According to r²SCAN+rVV10, wurtzite GaN co-doped with Ca (8.33% of cation sites) and Hf (8.33% of cation sites) ((0001) film, +2% biaxial strain, one Ga40Ca4Hf4N48 SQS) has an average Born effective charge of Ga perpendicular to the c axis of 2.70 e, an average Born effective charge of Ga along the c axis of 2.80 e, an average Born effective charge of Ca perpendicular to the c axis of 2.14 e, an average Born effective charge of Ca along the c axis of 2.40 e, an average Born effective charge of Hf perpendicular to the c axis of 3.51 e and an average Born effective charge of Hf along the c axis of 4.31 e.
According to r²SCAN+rVV10, wurtzite GaN co-doped with Ca (25% of cation sites) and Sn (25% of cation sites) (cell and ions relaxed to zero stress, single Ga24Ca12Sn12N48 SQS cell) (remark: the gap is narrow, which makes responses unsure) has an average Born effective charge of Ga perpendicular to the c axis of 2.73 e, an average Born effective charge of Ga along the c axis of 2.81 e, an average Born effective charge of Ca perpendicular to the c axis of 2.12 e, an average Born effective charge of Ca along the c axis of 2.22 e, an average Born effective charge of Sn perpendicular to the c axis of 3.27 e and an average Born effective charge of Sn along the c axis of 3.40 e.
At the r²SCAN+rVV10 level, wurtzite GaN co-doped with Ca (8.33% of cation sites) and Si (8.33% of cation sites) ((0001) film, +2% biaxial strain, one Ga40Ca4Si4N48 SQS) shows an average Born effective charge of Ga perpendicular to the c axis of 2.68 e, an average Born effective charge of Ga along the c axis of 2.78 e, an average Born effective charge of Ca perpendicular to the c axis of 2.13 e, an average Born effective charge of Ca along the c axis of 2.30 e, an average Born effective charge of Si perpendicular to the c axis of 3.19 e and an average Born effective charge of Si along the c axis of 3.23 e.
At the r²SCAN+rVV10 level, wurtzite GaN with Mg on 8.33% of the cation sites and Hf on 8.33% of the cation sites (stress-free, one quasi-random Ga40Mg4Hf4N48 cell) shows an average Born effective charge of Ga perpendicular to the c axis of 2.66 e, an average Born effective charge of Ga along the c axis of 2.79 e, an average Born effective charge of Mg perpendicular to the c axis of 1.87 e, an average Born effective charge of Mg along the c axis of 2.08 e, an average Born effective charge of Hf perpendicular to the c axis of 3.50 e and an average Born effective charge of Hf along the c axis of 4.02 e.
At the r²SCAN+rVV10 level, wz-GaN with a cation-site Sc concentration of 41.7% ((0001) film, +1% biaxial strain, one Ga28Sc20N48 SQS) shows an average Born effective charge of Ga perpendicular to the c axis of 2.76 e, an average Born effective charge of Ga along the c axis of 2.85 e, an average Born effective charge of Sc perpendicular to the c axis of 3.03 e, an average Born effective charge of Sc along the c axis of 3.33 e, an average Born effective charge of N perpendicular to the c axis of -2.87 e and an average Born effective charge of N along the c axis of -3.05 e.
According to r²SCAN+rVV10, wurtzite GaN co-doped with Li (4.17% of cation sites) and Hf (8.33% of cation sites) (cell and ions relaxed to zero stress, single Ga42Hf4Li2N48 SQS cell) has an average Born effective charge of Ga perpendicular to the c axis of 2.66 e, an average Born effective charge of Ga along the c axis of 2.79 e, an average Born effective charge of Hf perpendicular to the c axis of 3.52 e, an average Born effective charge of Hf along the c axis of 3.98 e, an average Born effective charge of Li perpendicular to the c axis of 0.94 e and an average Born effective charge of Li along the c axis of 1.00 e.
According to r²SCAN+rVV10, wurtzite GaN co-doped with Ca (8.33% of cation sites) and Ge (8.33% of cation sites) (cell and ions relaxed to zero stress, single Ga40Ca4Ge4N48 SQS cell) has an average Born effective charge of Ga perpendicular to the c axis of 2.66 e, an average Born effective charge of Ga along the c axis of 2.78 e, an average Born effective charge of Ca perpendicular to the c axis of 2.16 e, an average Born effective charge of Ca along the c axis of 2.30 e, an average Born effective charge of Ge perpendicular to the c axis of 3.13 e and an average Born effective charge of Ge along the c axis of 3.22 e.
At the r²SCAN+rVV10 level, (Ga, P) co-doped monoclinic HfO2 (P21/c) with 9.38% Ga and 9.38% P on the cation sites (cell and ions relaxed to zero stress, single Hf26Ga3P3O64 SQS cell) shows an average dynamical charge of Ga, Born (transverse) of 3.45 e, an average dynamical charge of Hf, Born (transverse) of 5.09 e, an average dynamical charge of P, Born (transverse) of 4.07 e and an average dynamical charge of O, Born (transverse) of -2.42 e.
At the r²SCAN+rVV10 level, wz-GaN with a cation-site Y concentration of 33.3% ((0001) film, +2% biaxial strain, one Ga32Y16N48 SQS) shows an average Born effective charge of Ga perpendicular to the c axis of 2.75 e, an average Born effective charge of Ga along the c axis of 2.78 e, an average Born effective charge of Y perpendicular to the c axis of 3.15 e, an average Born effective charge of Y along the c axis of 3.52 e, an average Born effective charge of N perpendicular to the c axis of -2.88 e and an average Born effective charge of N along the c axis of -3.03 e.
According to r²SCAN+rVV10, wz-GaN with a cation-site Sb concentration of 16.7% (cell and ions relaxed to zero stress, single Ga40Sb8N48 SQS cell) (remark: the gap is narrow, which makes responses unsure) has an average Born effective charge of Ga perpendicular to the c axis of 2.81 e, an average Born effective charge of Ga along the c axis of 2.88 e, an average Born effective charge of Sb perpendicular to the c axis of 3.35 e, an average Born effective charge of Sb along the c axis of 3.46 e, an average Born effective charge of N perpendicular to the c axis of -2.90 e and an average Born effective charge of N along the c axis of -2.98 e.
At the r²SCAN+rVV10 level, wurtzite GaN co-doped with Mg (16.7% of cation sites) and Si (16.7% of cation sites) ((0001) film, 0% biaxial strain, one Ga32Mg8Si8N48 SQS) shows an average Born effective charge of Ga perpendicular to the c axis of 2.63 e, an average Born effective charge of Ga along the c axis of 2.76 e, an average Born effective charge of Mg perpendicular to the c axis of 1.87 e, an average Born effective charge of Mg along the c axis of 2.00 e, an average Born effective charge of Si perpendicular to the c axis of 3.15 e and an average Born effective charge of Si along the c axis of 3.23 e.
According to r²SCAN+rVV10, wurtzite GaN co-doped with Ca (25% of cation sites) and Ge (25% of cation sites) (cell and ions relaxed to zero stress, single Ga24Ca12Ge12N48 SQS cell) has an average Born effective charge of Ga perpendicular to the c axis of 2.71 e, an average Born effective charge of Ga along the c axis of 2.79 e, an average Born effective charge of Ca perpendicular to the c axis of 2.17 e, an average Born effective charge of Ca along the c axis of 2.28 e, an average Born effective charge of Ge perpendicular to the c axis of 3.16 e and an average Born effective charge of Ge along the c axis of 3.18 e.